| crystal | space group | case | theory | remark | result |
|---|---|---|---|---|---|
| Ni<sub>4</sub>BGe | P4/mmm | - | PBEsol | - | cell volume per atom 11.1 Å^3/atom |
| TiNiSi<sub>4</sub> | F222 | - | MACE-MPA-0 (machine-learned potential) | without LO-TO splitting | highest-frequency Γ mode without LO–TO splitting 344 cm⁻¹ |
| Zr<sub>2</sub>Al<sub>3</sub> | Fdd2 | -2% biaxial strain in the (001) plane | r2SCAN | - | first-shell Al bond distance (max.) 3.372 Å; ε<sub>⊥</sub> (normal to the (001) plane) 1.216 % |
| WNb<sub>3</sub>S<sub>7</sub>Te | Pm | - | r2SCAN+rVV10 | - | length of lattice vector a 5.787 Å; b lattice parameter 3.346 Å; c lattice constant 12.60 Å; density 5.547 g/cm³; mean nearest-neighbour (NN) spacing 2.469 Å; β angle of the conventional unit cell 90.35 deg |